DFT results

Si₀.₅Ge₀.₅(100)-2×1 with 1 ML of H (one on every dimer atom), O atom (in O2; bonded to O, and to Si of the surface; one of 2 alike) of reacted O2 (inserted into a surface Si-Si bond), coverage 0.82 per nm² / r²SCAN ΔSCF on r²SCAN+rVV10 geometries (remark: not checked against measurements; one random arrangement of the alloy; other products may be lower; less sure, as electrons probably drifted into a level that the hole pulls down) / O 1s binding energy shift relative to O bonded to 2 H in gas-phase H₂O: -3.59 eV / O 1s final-state shift (screening part only) vs. O bonded to 2 H in H₂O(g): -5.09 eV
amorphous HfO₂ with 6.7 OH groups/nm², O atom (bonded to C, and to Hf of the surface; accepting an H bond from O) of intact adsorbed hexafluoroacetylacetone (enol), coverage 0.84 per nm² / r²SCAN ΔSCF on r²SCAN+rVV10 geometries (remark: not checked against measurements; one small patch, and a learned potential made the glass; at best metastable, as a reacted form is lower; a bond of the surface opens) / core-level O 1s binding-energy shift (relative to O bonded to C in gaseous Hhfac): -2.27 eV / initial-state part of the O 1s shift (relative to O bonded to C in gaseous Hhfac): -1.09 eV / final-state (screening) part of the O 1s shift (relative to O bonded to C in gaseous Hhfac): -1.18 eV
alpha-quartz SiO2 (space group P3221), Al on Si's site next to C on O's site, charge +3, atom: O with 1 C at 1.12 Å, part of the defect / PBEsol ΔSCF on r²SCAN geometries (remark: such values missed their lab check; less sure, as charge may have moved towards the hole) / change in oxygen 1s binding energy from its perfect-crystal value: 6.10 eV
SiO2 on Si(001) under 1.5% biaxial compression, O atom (bonded to 2 Si at 1.63 to 1.65 Å with an angle of 132°; 3.3 Å from the defect's centre; 1.8 Å into the amorphous SiO2 from the interface) at an O vacancy (charge 0; 0.4 Å into the Si from the interface) in a stack / PBEsol ΔSCF on HSE06 geometries (remark: atoms' shifts narrowly missed their lab check; one small model of the interface) / XPS binding-energy shift of O 1s from the same atom's defect-free value: 0.03 eV / initial-state contribution to the O 1s core-level shift relative to the same atom without the defect: 0.07 eV / screening part of the defect-induced O 1s core-level shift (same atom, with vs. without the defect): -0.04 eV
α-Al2O3 (space group R-3c), vacancy of O, charge -2, atom: O with 3 Al at 1.74 to 1.83 Å, 2.9 Å from the defect / HSE06 ΔSCF on r²SCAN geometries (remark: such values missed their lab check) / change in oxygen 1s binding energy from its perfect-crystal value: -2.20 eV
amorphous In-Ga oxide (In:Ga = 1:1), O atom (neighbours Ga at 1.88 Å (which has 4 O), Ga at 1.90 Å (4 O), In at 2.09 Å (5 O); 2.52 Å from the defect) at interstitial H (charge -1; as H on metal; nearest metals Ga at 1.6 Å, In at 1.9 Å, Ga at 2.7 Å, In at 2.9 Å and Ga at 3.0 Å) / r²SCAN ΔSCF (remark: not checked against measurements; a learned potential made the glass; usually not the lowest form at this charge; without the cell's charged background, about 0.2 eV higher per unit of positive charge) / O 1s core-level shift (CLS) from the mean O binding energy in the pristine film: 0.22 eV
amorphous InGaZnO₄, O atom (neighbours Zn at 1.94 Å (which has 4 O), Zn at 1.95 Å (4 O), In at 2.11 Å (5 O), Zn at 2.33 Å (5 O)), defect-free, quenched sample 1 / r²SCAN ΔSCF (remark: not checked against measurements; a learned potential made the glass) / O 1s core-level shift (CLS) from the mean O binding energy in the pristine film: 0.09 eV
W(110)/a-Al₂O₃/W(110) stack with 6.2 extra O atoms per nm², O atom (bonded to 3 Al at 1.75 to 1.83 Å; 3.3 Å into the amorphous Al2O3 from the electrode's outer plane) in a stack / PBEsol ΔSCF on r²SCAN geometries (remark: atoms' shifts narrowly missed their lab check; one small model of the interface; the stack has a lower, rebuilt form; the shift's zero is unsure by a few tenths of an eV) / O 1s XPS chemical shift referenced to the average binding energy of amorphous Al₂O₃ sites 3 to 5.5 Å from the metal: -0.02 eV / O 1s ΔBE (initial state only, vs. the a-Al₂O₃ average taken 3–5.5 Å from the metal): 0.20 eV / O 1s final-state shift vs. the mean BE in a-Al₂O₃ at 3–5.5 Å from the metal: -0.22 eV